Mg at the Σ19 (331) symmetric tilt grain boundary about [1-10] in fcc Cu, dopant on Cu site, 3.59 dopant atoms/nm² by LAK + Landauer transport (remark: the same calculation in r2SCAN missed its lab check on pure metals' clean boundaries; may not be converged) → RA_doped − RA_clean -0.020 fΩ m², area-specific resistance 0.244 fΩ m², average electron reflection coefficient 22.0 %, Landauer conductance per unit cross-sectional area 0.9013 ×10¹⁵ S/m²
O at the Σ19 symmetric tilt GB with boundary plane (116) and tilt axis [1-10] in bcc W, interstitial dopant, areal concentration 1.62×10¹⁸ m⁻² by r2SCAN + Landauer transport (remark: this method missed its lab check on pure metals' clean boundaries; the functionals differ widely on the added resistance; may not be converged) → RA_doped − RA_clean -0.030 fΩ m², area-specific resistance 1.27 fΩ m², average electron reflection coefficient 52.8 %, Landauer conductance per unit cross-sectional area 0.4145 ×10¹⁵ S/m²